Al₂O₃ film on the GaN(0001) substrate, Al atom (bonded to 5 O at 1.82 to 2.05 Å; 2.2 Å from the defect's centre; 2.1 Å into the amorphous Al2O3 from the interface at the Ga face (0001) of GaN) at an O vacancy (charge 0; 1.1 Å into the amorphous Al2O3 from the interface at the Ga face (0001) of GaN) in a stack | PBEsol ΔSCF on HSE06 geometries (remark: atoms' shifts narrowly missed their lab check; one small model of the interface; the glass has partly ordered; the frozen core made Al's shifts 12% off in test molecules) | core-level Al 2p binding-energy shift (relative to the mean line inside the amorphous Al2O3 without the defect) 0.04 eV | initial-state part of the Al 2p shift (relative to the mean line inside the amorphous Al2O3 without the defect) 0.37 eV | final-state (screening) part of the Al 2p shift (relative to the mean line inside the amorphous Al2O3 without the defect) -0.33 eV
hexagonal La₂O₃, Ti dopant on a La site (Ti(La)), net spin 1 μB at charge 0 and 0 μB at charge -1, in a metastable form at charge -1 | HSE06 (remark: a lower electronic state was found; the host also self-traps holes; such values missed their lab check) | emission width at 0 K (hole capture at charge -1) 0.49 eV